Computed values

Formula, Case, Functional, Remark, Result
the reaction Al(N(CH3)2)3* → Al(N(CH3)2)2* + N(CH3)2* on Al/Ni-terminated NiAl(110) precovered with 1.2 iPr-dad per nm², "1.64 nm² cell, iPr-dad: 1,4-diisopropyl-1,4-diazabutadiene", harmonic transition-state theory on r2SCAN+rVV10//rev-vdW-DF2, "the same calculation in rev-vdW-DF2 missed its lab check on clean surfaces' barriers; any barrier to entering the layer is left out; may be too fast, as any rise to the separated fragments isn't counted", "log₁₀ of the reaction probability per gas-surface collision at 300 °C, without blocking by the layer 0.0"
reaction AlH3(N(CH3)3)* → AlH2(N(CH3)3)* + H* on Al-terminated Al3Ti(110) precovered with 10.0 Cl per nm², 1.4 nm² of surface per periodic cell, harmonic transition-state theory on rev-vdW-DF2, "this method missed its lab check on clean surfaces' barriers; the layer has a lower arrangement that the search missed; the surface itself rearranges; the layer rearranges into a higher form than its reference, and a lower one may exist; may include a further rebuilding of the surface; any barrier to entering the layer is left out; no saddle, and the path may rise further; may be too fast, as any rise to the separated fragments isn't counted", "log₁₀ of the reaction probability per gas-surface collision at 300 °C, without blocking by the layer -0.4"
reaction Mo(C6H6)2* → Mo(cyclo[CCHCHCHCHCH])(C6H6)* + H* on Mo(321) precovered with 10.8 H per nm², 1.67 nm² of surface per periodic cell, harmonic transition-state theory on r2SCAN+rVV10//rev-vdW-DF2, "the same calculation in rev-vdW-DF2 missed its lab check on clean surfaces' barriers; may be too fast, as any rise to the separated fragments isn't counted", "log₁₀ of the reaction probability per gas-surface collision at 300 °C, without blocking by the layer 0.0"
the reaction Si3H8* → SiH3SiHSiH3* + H* on Si-terminated NbSi2(10-12) precovered with 5.2 I per nm², 1.53 nm² cell, harmonic transition-state theory on optB88-vdW//rev-vdW-DF2, "the same calculation in rev-vdW-DF2 missed its lab check on clean surfaces' barriers; the layer rearranges into a higher form than its reference, and a lower one may exist; any barrier to entering the layer is left out", "log₁₀ of the reaction probability per gas-surface collision at 300 °C, without blocking by the layer -3.8"
H loss from SiH3CH3* to give SiH2CH3* and H* on the Si-terminated (10-12) facet of TaSi2 already carrying 6.5 I adatoms per nm², 1.53 nm² of surface per periodic cell, harmonic transition-state theory on optB88-vdW//rev-vdW-DF2, "the same calculation in rev-vdW-DF2 missed its lab check on clean surfaces' barriers; the barrier may be far too high, as the path may not begin at the reactant's lowest pose; the surface itself rearranges; the layer rearranges into a higher form than its reference, and a lower one may exist; the search may have missed a lower arrangement of the layer; the barrier may be far too high, as the top wasn't joined to the reactant; getting through the layer probably has a higher barrier; no saddle, as the path falls straight to the products", "log₁₀ of the reaction probability per gas-surface collision at 300 °C, without blocking by the layer -14.9"
CuI* decomposition to Cu* + I* over Al-terminated θ-CuAl2 (001) pre-covered by 15.7 Al nm⁻², 1.46 nm² of surface per periodic cell, harmonic transition-state theory on RPBE//rev-vdW-DF2, the surface itself rearranges, log10 of the reaction probability per gas-surface collision at 300 °C 0.0
the reaction Ni(CH2CHCH2)2* → Ni(CH2CHCH2)* + CH2CHCH2* on Ni/Si-terminated NiSi(111) precovered with 5.2 CH3 per nm², 1.16 nm² cell, harmonic transition-state theory on RPBE//rev-vdW-DF2, "the saddle has no imaginary mode on a rigid slab; the surface itself rearranges; the layer rearranges into a higher form than its reference, and a lower one may exist; getting through the layer probably has a higher barrier; the saddle is mainly another motion than the bond's breaking; may be too fast, as any rise to the separated fragments isn't counted", "log₁₀ of the reaction probability per gas-surface collision at 300 °C, without blocking by the layer -29.0"
the reaction Si2H6* → 2 SiH3* on Ru(0001) precovered with 1.9 acac per nm², "1.59 nm² cell, acac: acetylacetonate", harmonic transition-state theory on rev-vdW-DF2, "this method missed its lab check on clean surfaces' barriers; the barrier may be too high, as the path starts above the reactants' lowest state; an earlier saddle may be higher", "log₁₀ of the reaction probability per gas-surface collision at 300 °C, without blocking by the layer 0.0"
Cl loss from adsorbed Al(CH3)2Cl to give Al(CH3)2* and Cl* on Al/Co-terminated CoAl(110) with 14.3 atoms/nm² of predeposited Al, 0.91 nm² of surface per periodic cell, harmonic transition-state theory on rev-vdW-DF2, this method missed its lab check on clean surfaces' barriers; further bonds break past the saddle, log10 of the reaction probability per gas-surface collision at 300 °C 0.0
elementary step *SiH3Cl → *SiH3 + *Cl on Si-terminated C54-TiSi2(111) in the presence of 10.3 preadsorbed CH3 per nm², 1.36 nm² of surface per periodic cell, harmonic transition-state theory on optB88-vdW//rev-vdW-DF2, "the same calculation in rev-vdW-DF2 missed its lab check on clean surfaces' barriers; the layer has a lower arrangement that the search missed; the surface itself rearranges; counts from the reactant's rearranged layer; the top may be too high, as its layer is in a higher form than the reactant's; may include a further rebuilding of the surface; the barrier may be too low, as DFT didn't follow the whole path", "log₁₀ of the reaction probability per gas-surface collision at 300 °C, without blocking by the layer -24.6"
SiH2I2* → SiH2I* + I* on Ru/Si-terminated RuSi(110) (CsCl-type) with 12.3 F per nm² already adsorbed, 0.97 nm² of surface per periodic cell, harmonic transition-state theory on optB88-vdW//rev-vdW-DF2, "the same calculation in rev-vdW-DF2 missed its lab check on clean surfaces' barriers; the layer has a lower arrangement that the search missed; the surface itself rearranges; counts from the reactant's rearranged layer; the top may be too high, as its layer is in a higher form than the reactant's; may include a further rebuilding of the surface; only an estimate, as no saddle converged; further bonds break past the saddle", "log₁₀ of the reaction probability per gas-surface collision at 300 °C, without blocking by the layer -12.6"
reaction Mo((CH3)3CN)2(N(CH3)2)2* → Mo((CH3)3CN)2(CH3NCH2)(N(CH3)2)* + H* on Si-terminated tetragonal MoSi2(112) precovered with 19.4 Mo per nm², 1.65 nm² of surface per periodic cell, harmonic transition-state theory on RPBE//rev-vdW-DF2, "only an estimate, as no saddle converged; may be too fast, as any rise to the separated fragments isn't counted", log10 of the reaction probability per gas-surface collision at 300 °C 0.0